Simulation summary

At the DFT-r2SCAN level, Mg5Zn2O7 in I4/mmm (at 2.5 GPa) shows a calculated minimum direct band gap of 4.406 eV.
At the DFT-r2SCAN level, monoclinic O4 W1 Zr1 in No. 7 shows a lowest ω_opt(Γ) (< 0 if imaginary) of 128.4 cm^-1.
According to DFT (LDA), Li5Pd in P-62m has a density of states N(E) averaged over approximately EF ± 0.2 eV of 0.338 states/eV per atom.
At the MACE-MPA-0+D3(BJ) (machine-learned potential) level, tetragonal B1 Li2 S4 Sc1 in No. 82 (remark: without LO-TO splitting) shows a highest Γ-point phonon frequency of 586 cm^-1.
At the evGW0@PBEsol level, trigonal Al3 In1 N4 in No. 156 (lattice fixed to that of GaAl₃N₄) shows a calculated energy gap of 3.17 eV.
According to DFT-PBEsol, CaSrBiAsO6 in R3 has a C13 of 78.92 GPa, a C33 of 201.9 GPa, a C44 of 46.41 GPa, a Hill-averaged Poisson ratio of 0.321, a longitudinal wave speed cL in a polycrystal of 5.673 km s⁻¹ and a shear sound speed (polycrystalline) of 2.913 km s⁻¹.
According to DFT-HSE06, hexagonal N3 Ti1 W1 Zr1 in No. 174 (remark: doubtful: it includes the strain energy of another functional's geometry) has a ΔEf of -1.13 eV per atom.
At the PET-OMAD-S+D3(BJ) (machine-learned potential) level, hexagonal magnesium iodide in No. 186 shows a lattice thermal conductivity at 300 K, averaged over x, y and z of 2.723 W/(m·K), a κ_lat ⊥ c at 300 K of 3.708 W/(m·K), a c-axis phonon thermal conductivity κph at T = 300 K of 0.753 W/(m·K) and a κl,avg (300 K, no isotope scattering) of 2.730 W/(m·K).
According to DFT-PBEsol, rhombohedral Ag1 Li1 Nb2 O6 in No. 146 has a ΔEf of -2.24 eV per atom.
According to WC, MnRu2Bi in Fm-3m has a density of states N(E) averaged over approximately EF ± 0.2 eV of 0.759 states/eV per atom, an average Fermi velocity of 2.679 10⁵ m/s, a spin polarization near the Fermi level of 92.68 % and a largest atomic spin magnetic moment of 3.507 Bohr magnetons.
According to DFT-r2SCAN, orthorhombic Cu1 Mn3 Ni4 in No. 42 has a density of states N(E) averaged over approximately EF ± 0.4 eV of 0.566 states/eV per atom, a spin polarization near the Fermi level of -41.00 %, a maximum zone-centre phonon frequency ω_max of the modelled cell of 329.8 cm^-1 and a largest atomic spin magnetic moment of 3.754 Bohr magnetons.
According to DFT-HSE06, γ-Ge3N4 in Fd-3m (+3% uniaxial strain along [111]) has a calculated energy gap of 2.98 eV.